Simulation summary

Compound	Symmetry	Method	Remark	ΔE (vs. P4/mbm phase) [meV atom⁻¹]
cubic CsGeI3	Pm-3m	GGA-PBEsol	doubtful	10.77